First-principles data

Calculations on SrZnInGe2 [Imm2] with r2SCAN yield an electron-phonon coupling constant λ of 0.459 and an electrons' mean free path at 300 K of 8.687 nm. Calculations on Sr$_2$PtAl [R3m] (-1% uniaxial strain along [11-20]) with HSE06 yield a calculated band gap of 0.00 eV. With MACE-MPA-0 (machine-learned potential), we obtain for BeZnPbSiAs$_4$ [I$\bar{4}$] (remark: without LO-TO splitting) a highest zone-center phonon of 457 cm⁻¹. With PBEsol, we obtain for SrPbTeO$_6$ [P312] (+4.5% shear strain between [0001] and [11-20]) a lowest optical phonon at the zone centre (negative if imaginary) of 85.33 cm⁻¹, a mean electronic relative permittivity of 3.970 and a long-wavelength refractive index (mean over directions) of 1.992. Calculations on Al$_2$In [C2/m] with HSE06 yield a density of states within about 0.2 eV of the Fermi level of 0.367 states/eV per atom. Calculations on MgK$_2$ZnH$_6$ [Fm$\bar{3}$m] with B3LYP yield a shear modulus (Hill average) of 22.29 GPa, a Young's modulus (Hill average) of 56.30 GPa, an elastic constant C11 of 49.86 GPa, an elastic constant C12 of 34.49 GPa, an elastic constant C44 of 43.81 GPa and a highest zone-centre vibration of the computed cell of 1350 cm⁻¹. Calculations on W$_2$Ti$_2$Si$_3$Ge [Pm] with PBEsol yield a formation energy of -0.31 eV per atom. With PBEsol, we obtain for WS [P-6m2] a density of states within about 0.2 eV of the Fermi level of 0.834 states/eV per atom, a mean Fermi velocity of 5.961 10⁵ m/s, a shear modulus (Hill average) of 74.74 GPa, a Young's modulus (Hill average) of 203.2 GPa, an elastic constant C11 of 338.1 GPa and an elastic constant C12 of 135.7 GPa. Calculations on InLi$_2$RbCl$_6$ [R$\bar{3}$] with r2SCAN yield a mean electronic relative permittivity of 2.485, a long-wavelength refractive index (mean over directions) of 1.576 and a birefringence (extraordinary less ordinary index) of -0.095. Calculations on YTaGe [P4/nmm] with r2SCAN yield a density of 8.998 g/cm³, a mean distance to the nearest neighbour of 2.841 Å, a lattice constant a of 4.030 Å, a lattice constant c of 7.784 Å and a mean distance from the Ta site to its 8 nearest neighbours of 2.816 Å. With r2SCAN, we obtain for TaIr [P4/mmm] a lowest optical phonon at the zone centre (negative if imaginary) of 124.4 cm⁻¹. Calculations on Sr$_2$ScTaO$_6$ [R$\bar{3}$] with HSE06 yield a calculated smallest direct gap of 5.247 eV and a hole mass (harmonic mean over directions) of 2.920 m_e. With revPBE0, we obtain for Hg$_5$Se$_4$Te [R3m] a calculated band gap of 0.00 eV. Calculations on hcp K [P63/mmc] with PET-OMAD-S (machine-learned potential) yield a lowest optical phonon at the zone centre (negative if imaginary) of 30.65 cm⁻¹. With r2SCAN+D3(BJ), we obtain for ZnN$_6$ [P2$_1$/c] a calculated band gap of 3.88 eV. Calculations on TcAgF$_6$ [R$\bar{3}$] with r2SCAN yield a density of states within about 0.2 eV of the Fermi level of 1.743 states/eV per atom, a shear modulus (Hill average) of 7.46 GPa, a Young's modulus (Hill average) of 19.93 GPa, an elastic constant C11 of 29.84 GPa, an elastic constant C12 of 12.47 GPa and an elastic constant C13 of 16.89 GPa. With r2SCAN, we obtain for InAlPAs [P3m1] (at 3 GPa) a lowest optical phonon at the zone centre (negative if imaginary) of 60.87 cm⁻¹, a mean lattice thermal conductivity at 300 K of 36.56 W/(m K), a lattice thermal conductivity across the c axis at 300 K of 38.37 W/(m K), a lattice thermal conductivity along the c axis at 300 K of 32.93 W/(m K) and a mean lattice thermal conductivity at 300 K with a single isotope of each element of 36.66 W/(m K). Calculations on KGdTe2 [R-3m] (+1.6% uniaxial strain along [0001], other dimensions held) with r2SCAN yield a largest spin moment on one atom of 7.059 μB, an energy relative to the unstrained cell of 1.286 meV/atom and a uniaxial stress, positive in tension of 0.701 GPa. With PET-OMAD-S (machine-learned potential), we obtain for TaW$_3$Mo$_3$Al [R3] a volume of 15.7 Å³ per atom. With PET-OMat-S (machine-learned potential), we obtain for ZrSi$_2$CGe$_2$ [Imm2] (-1.5% biaxial strain in the (100) plane) an energy relative to the unstrained cell of 4.403 meV/atom and a mean in-plane stress, positive in tension of -2.431 GPa. With r2SCAN+rVV10, we obtain for V$_4$Ir [C2/m] a formation energy of -0.36 eV per atom. With BEEF-vdW, we obtain for Mo$_2$Si [P4/nmm] a density of states within about 0.2 eV of the Fermi level of 0.776 states/eV per atom. With SCAN, we obtain for Ga$_2$Al$_2$P$_3$N [R3m] a calculated band gap of 0.64 eV. Calculations on ScPtPd$_2$ [P4/mmm] (at 5 GPa) with HSE06 yield a lowest optical phonon at the zone centre (negative if imaginary) of 131.2 cm⁻¹.